- gallium phosphide GaP: revPBE electron effective mass m* 0.09 m0; vs expt.: electron mass = 0.25 m_e (n-type, cyclotron mass, B along [100], pulsed-field cyclotron resonance)
- SrPd2Ge2 (I4/mmm): PET-OMat-S (machine-learned potential) volume 21 Å3/atom
- sodium lithium bismuth telluride NaLiBi₂Te₄ (I4̄m2), SL with (m, n) = (1, 1): PBEsol calculated energy band gap 0.3 eV
- Mg₄S₂TeSe (R3m), SL with (m, n) = (2, 2): PBEsol formation energy -1.2 eV/atom
- InBAl₂Sb₂As₂ (Pmm2): MACE-MPA-0 (machine-learned potential) volume 25 Å3/atom
- NiPd (P-6m2), 1 + 1 superlattice: PET-OMat-S (machine-learned potential) elastic Debye temperature θD 327.6 K
- Co₂NiPdGeSi₃ (Pm), SL with (m, n) = (1, 1): SevenNet-0 (machine-learned potential) volume 13 Å3/atom
- wurtzite GaAs: PBE calculated energy band gap 0.5 eV; vs expt.: GaAs (phase not stated): band gap = 1.43 eV (near room temperature)
- SnPbGe₂P₂As₂ (Cm), SL with (m, n) = (2, 2): revPBE+D3(BJ) DOS near EF (about ±0.4 eV) 0.338 states/eV per atom
- ordered InSe₀.₅S₀.₅, freestanding sheet, bilayer, 180° twist, Se on top of S: PET-MAD-S 1.6+D3(BJ) (machine-learned potential) bilayer E_bind per unit area 0.150 J/m2
- Pd2Ni2SeSTe2 (P3m1), 1 + 1 superlattice: PBE+D2 DOS near EF (about ±0.4 eV) 0.614 states/eV per atom
- Cs-Li-Ag-Bi compound Cs₄LiAgBi₂ (C2/m), SL with (m, n) = (1, 1): PBE electron effective mass m* 0.18 m0
- Ag-Ir compound AgIr (P4/mmm), SL with (m, n) = (1, 1): PBE ρ_calc 15.50 g/cc, mean nearest-neighbour distance 2.693 Å, lattice constant a 2.693 Å, cell parameter along the c axis 4.434 Å, average distance between Ir and its 12 nearest neighbours 2.846 Å, average distance between Ag and its 12 nearest neighbours 2.846 Å
- WMoSe₂S₂ (P6̄m2), SL with (m, n) = (4, 4): PET-OMat-S+D3(BJ) (machine-learned potential) elastic stiffness c44 14.43 GPa, Poisson's ratio (Hill) 0.240
- tantalum selenide TaSe₂, freestanding sheet: LDA workfunction 5.6 eV
- Fe-Co-Ni compound Fe₂CoNi (P4/mmm): PBEsol (remark: doubtful: it includes the strain energy of another functional's geometry) formation energy 0.0 eV/atom
- InS, sheet, two layers, turned 180°, S over a hollow: SevenNet-l3i5+D3(BJ) (machine-learned potential) bilayer E_bind per unit area 0.252 J/m2
- SiGeO4 (F-43m), 1 + 1 superlattice: GLLB-SC (remark: doubtful) harmonic average of the effective mass of holes over crystal directions 2.055 m0
- V2TaTiC4 (P2/c), 2 + 2 superlattice: AM05 (remark: doubtful: the average over energy may be far from the value at the Fermi level itself, and can even change the other way) DOS near EF (about ±0.4 eV) 0.426 states/eV per atom
- In₆AsPSb₄ (P3m1), SL with (m, n) = (1, 1): PBEsol calculated energy band gap 0.0 eV
- ordered In₀.₅Ga₀.₅S, freestanding sheet: HSE06+D3(BJ) calculated minimum vertical band gap 2.956 eV
- MoSTe, freestanding sheet, bilayer, 180° twist, S on top of Te: r2SCAN+rVV10 (remark: doubtful: so small a gap may close between the k-points) calculated energy band gap 0.0 eV
- InGaPAs (Pmm2), SL with (m, n) = (3, 3): PET-OMAD-S (machine-learned potential) volume 24 Å3/atom
- Hf₂Ti₂CN (P2), SL with (m, n) = (2, 2): LDA formation energy -1.1 eV/atom